Compound; Space group; Case; Method; Surface energy [J/m2]
SrMgIrO6; No. 149; (11-20) face, thickness t = 7.8 Å; PBEsol; 0.6